amorphous In-Ga-Zn oxide (In:Ga:Zn = 1:1:4), O atom (bonded to 4 Zn; 2.62 Å from the defect) at an O vacancy holding one H (charge -1; as H on metal; the missing O was bonded to 1 In and 2 Zn; nearest metals Zn at 1.6 Å, Zn at 1.8 Å, In at 1.8 Å, Zn at 2.8 Å and In at 2.9 Å) by r²SCAN (remark: not checked against measurements; a learned potential made the glass; metals trap two of the electrons, and in HSE06 such forms are almost never as stable as charge +1; without the cell's charged background, about 0.2 eV higher per unit of positive charge; with the core hole its sign may differ) → O 1s binding energy shift in the initial-state approximation, relative to the O mean in the pristine film -0.57 eV, O 1s binding energy shift in the initial-state approximation, relative to the same atom without the defect -0.21 eV
bare monoclinic HfO2(001), N atom (in H7NSi3; bonded to 3 Si) of reacted trisilylamine (split into H8NSi3 (on Hf and O) and H (on Hf)), coverage 0.95 per nm² by HSE06 ΔSCF on r²SCAN+rVV10 geometries (remark: not checked against measurements; the surface is metastable, as it has a lower form; other products may be lower) → N 1s core-level shift with respect to N bound to 3 Si atoms in gaseous SiH$_3$(NSi$_2$H$_6$) -0.74 eV